DFT results

At the r²SCAN level, MgFePt6 (P4/mmm) shows a real part of the dielectric constant at a wavelength of 633 nm of -14 and an ε″(633 nm) of 31. At the r²SCAN level, the 155Gd Mössbauer spectrum of FrGdMo2O8 (P2/c) shows a Gd isomer shift relative to the SmPd3 source of 0.57 mm/s, a quadrupole coupling eQV_zz at the Gd site of -5.89 mm/s, an EFG Vzz (Gd) of -13.4 ×10²¹ V/m² and a (Vxx − Vyy)/Vzz at the Gd site of 0.06. According to r²SCAN, Pd6PtAu5 (Cmmm) has a C_abs/V of a small sphere in water (400–700 nm) of 19 μm²/μm³ and a C_abs/V of a small sphere in water (700–1350 nm) of 4.1 μm²/μm³. According to r2SCAN+rVV10, Sr5Te4Se (I4/mmm) has a B0 of 38 GPa. According to HSE06, C20H10Br2N2 (C2/c) has a calculated energy gap of 2.35 eV. According to r²SCAN, Ca2Rh3IrGe4 (P-4m2) has an EFG Vzz (Ca) of -2.11 ×10²¹ V/m², a (Vxx − Vyy)/Vzz at the Ca site of 0.11, a magnitude of CQ(Ca) of 2.08 MHz and a position of the highest-frequency peak in the calcium NQR spectrum of 0.445 MHz. At the r²SCAN level, Pd4Pt4Zn (I4/mmm) (remark: metallic, and in good metals electrons carry most of the heat) shows a bulk/shear modulus ratio of 3.43, a longitudinal sound velocity vL of 4.36 km/s, a shear sound velocity of 2.00 km/s, an average acoustic velocity of 2.25 km/s, a Debye characteristic temperature of 273 K and an amorphous limit of the lattice thermal conductivity of 0.77 W/(m K). At the r²SCAN level, TaRu3 (Pnma) shows a N(EF) including spin-orbit coupling of 0.70 per eV per atom and a cohesive energy Ec including the spin-orbit interaction of 6.62 eV atom⁻¹. According to r²SCAN, V2FeGa (Ama2) has a μ0M of 0.19 T and a P(EF) of 12 %. At the r²SCAN level, Sr2Pd3AuAl4 (P-4m2) shows a reflectance at 450 nm of 65 %, a reflectance at 550 nm of 73 %, a reflectance at 633 nm of 73 % and a reflectance at 650 nm of 73 %. At the r²SCAN level, La2Ir2Zn (Immm) shows a N(EF) including spin-orbit coupling of 0.69 per eV per atom and a cohesive energy Ec including the spin-orbit interaction of 5.10 eV atom⁻¹. At the r²SCAN level, Cs3U2O6(AsO4) (C2/c) shows an average volume of cesium atoms by Bader partitioning of 37.8 Å3, an average volume of uranium atoms by Bader partitioning of 14.8 Å3, an average volume of arsenic atoms by Bader partitioning of 7.8 Å3 and an average volume of oxygen atoms by Bader partitioning of 17.4 Å3. According to r2SCAN+U, Sr2Cu2CoAlO7 (Ima2) has a distance to the convex hull of 81 meV per atom and a D_calc of 5.20 g/cm3. According to r2SCAN+rVV10, C16H16CuN4O8 (P-1) has an average spin moment per Cu atom including induced moments of 1 μ_B. According to r²SCAN, Pd2AgBi (Fm-3m) (remark: metallic, and in good metals electrons carry most of the heat) has an electronic thermal conductivity from the Wiedemann–Franz law at room temperature of 32 W/(m K), a bulk/shear modulus ratio of 4.97, a longitudinal sound velocity vL of 3.55 km/s, a shear sound velocity of 1.41 km/s, an average acoustic velocity of 1.60 km/s, a Debye characteristic temperature of 181 K and an amorphous limit of the lattice thermal conductivity of 0.51 W/(m K). According to r²SCAN, TiGe (Pnma) has a B0 of 136 GPa. At the r²SCAN level, TaNb6W (P4/mmm) shows a ΔHf of -0.01 eV atom⁻¹. At the r2SCAN+rVV10 level, Y6Sb3PSe2 (C2/m) shows an average volume of yttrium atoms by Bader partitioning of 16.3 Å3, an average volume of antimony atoms by Bader partitioning of 39.9 Å3, an average volume of phosphorus atoms by Bader partitioning of 32.9 Å3 and an average volume of selenium atoms by Bader partitioning of 33.1 Å3. According to r²SCAN, Pd2PtSn8 (P-1) has a bulk resistivity times mean free path along the axis where the product is largest of 24.9 ×10⁻¹⁶ Ω m². According to r²SCAN, Rb2CuBrF6 (I4/mmm) has a mean atomic volume of 18.2 Å³/atom. According to r²SCAN, MgNiIn4 (I4/mcm) has an ε″ (interband, 3 eV) of 15 and an ε″ (interband, 5 eV) of 3.4. According to r²SCAN, K2La4Cu4S9 (C2/m) has a distance between the nearest copper and sulfur atoms of 2.26 Å, a distance between the nearest lanthanum and sulfur atoms of 2.80 Å and a distance between the nearest potassium and sulfur atoms of 3.25 Å. According to r²SCAN, ZrAl4C4 (P-3m1) has a bare intraband plasma frequency ħω_p of 1.87 eV, an unscreened plasma energy (minimum over polarisation directions) of 0.41 eV, a lowest-energy plasmon of 19.99 eV, a percentage of solar radiation absorbed by an opaque slab of 71 %, a luminous transmittance T_lum for a 10 nm thin film of 58 % and a hyperbolic window width of 0.31 eV. According to r²SCAN, YCuZn (P-62m) has a CIELAB lightness L* of 77, a CIE 1976 a* coordinate of -3, a b* coordinate in CIELAB colour space of -4 and a C*ab of 5. According to r²SCAN, Zr3CBi (Cmmm) has a Zr-4d N(EF) per eV per Zr atom of 0.87, a C-2p N(EF) per eV per C atom of 0.082, a Bi-6s N(EF) per eV per Bi atom of 0.012 and a Bi-6p N(EF) per eV per Bi atom of 0.23. At the r²SCAN level, LaCoN (P42/mmc) shows a logarithmic volume derivative of the magnetic moment of 1.29 and a hydrostatic bulk modulus of 129 GPa. According to r²SCAN, Ba4Pd5As5 (Cmcm) has a mean atomic volume of 24.1 Å³/atom. At the r²SCAN level, Li2AgGeF8 (Cmmm) shows a 4d-projected electron count per Ag site in the occupied bands of 9.3, an occupied Ag 4d band centre relative to the VBM of -2.17 eV, a 4s-projected electron count per Ge site in the occupied bands of 0.5, an occupied Ge 4s band centre relative to the VBM of -8.36 eV, a 4p-projected electron count per Ge site in the occupied bands of 0.7 and an occupied Ge 4p band centre relative to the VBM of -5.66 eV. At the r2SCAN+rVV10 level, C5H6F6O2 (P1) shows a VB1–VB2 splitting of 0.03 eV. At the r²SCAN level, Ba3CuAu3 (Imm2) shows a real part of the dielectric constant at a wavelength of 633 nm of -3.1 and an ε″(633 nm) of 11. At the r2SCAN+rVV10 level, FeInO (P4/mmm) shows a reflectance at 450 nm of 59 %, a reflectance at 550 nm of 69 %, a reflectance at 633 nm of 70 % and a reflectance at 650 nm of 71 %. At the r²SCAN level, CsSc(SO4)2 (P-3m1) shows an electron effective mass of 1.60 m₀.